| compound | space group | theory | result |
|---|---|---|---|
| monoclinic GeAs | C2/m | r²SCAN+rVV10 | band centre from the valence band top (filled shells, As 4p) -3.37 eV |
| Ba$_{2}$EuCl$_{7}$ | P2$_{1}$/c | r²SCAN+rVV10 | band centre from the valence band top (filled shells, Cl 3p) -1.39 eV |
| LiBaLuS$_{3}$ | Cmcm | r2SCAN | band centre from the valence band top (filled shells, S 3p) -1.70 eV |
| Cu2MgSnTe4 | Pmn21 | r²SCAN+rVV10 | band centre from the valence band top (filled shells, Te 5s) -11.68 eV; electrons per atom (filled shells, Te 5p) 4.7; band centre from the valence band top (filled shells, Te 5p) -3.14 eV |
| Tl$_{2}$(SH)Br | P2$_{1}$/m | r²SCAN+rVV10 | band centre from the valence band top (filled shells, S 3p) -2.57 eV; electrons per atom (filled shells, Br 4p) 5.4; band centre from the valence band top (filled shells, Br 4p) -2.00 eV |
| CsYCoS$_{3}$ | Cmcm | r²SCAN+rVV10 | band centre from the valence band top (filled shells, S 3p) -2.41 eV |
| roterbärite (BiCuPdSe$_{3}$) | - | r2SCAN | band centre from the valence band top (filled shells, Pd 4d) -2.96 eV; electrons per atom (filled shells, Se 4p) 4.5; band centre from the valence band top (filled shells, Se 4p) -3.27 eV |
| CsPbAsCl$_{6}$ | P312 | r²SCAN+rVV10 | band centre from the valence band top (filled shells, As 4s) -8.84 eV; electrons per atom (filled shells, As 4p) 2.2; electrons per atom (filled shells, Cl 3p) 5.5; band centre from the valence band top (filled shells, Cl 3p) -1.83 eV |
| K2PuI4Cl2 | C2/m | r²SCAN+U | band centre from the valence band top (filled shells, I 5p) -1.23 eV; electrons per atom (filled shells, Cl 3p) 5.4; band centre from the valence band top (filled shells, Cl 3p) -2.44 eV |
| Rb3NaCe3S8 | R-3m | r²SCAN+rVV10 | band centre from the valence band top (filled shells, S 3p) -1.34 eV |
| Rb$_{3}$Ce$_{2}$BiSe$_{6}$ | C2/m | r²SCAN+rVV10 | band centre from the valence band top (filled shells, Bi 6s) -11.12 eV; electrons per atom (filled shells, Bi 6p) 2.2; electrons per atom (filled shells, Se 4p) 4.8; band centre from the valence band top (filled shells, Se 4p) -2.63 eV |
| Cu2ZrSeS2 | C2/m | r2SCAN | band centre from the valence band top (filled shells, S 3p) -3.59 eV |
| C$_{8}$H$_{20}$S$_{2}$Si$_{2}$ | P-1 | r²SCAN+rVV10 | band centre from the valence band top (filled shells, S 3p) -2.69 eV |
| BaIn$_{2}$Se$_{4}$ | Fddd | r²SCAN+rVV10 | band centre from the valence band top (filled shells, Se 4p) -1.54 eV |
| CsLuNb6Cl18 | P-31c | r2SCAN | band centre from the valence band top (filled shells, Nb 4d) -3.25 eV; electrons per atom (filled shells, Cl 3p) 5.4; band centre from the valence band top (filled shells, Cl 3p) -4.49 eV |
| RbBaAlTe$_{3}$ | Cmcm | r²SCAN+rVV10 | band centre from the valence band top (filled shells, Te 5s) -10.17 eV; electrons per atom (filled shells, Te 5p) 4.9; band centre from the valence band top (filled shells, Te 5p) -1.56 eV |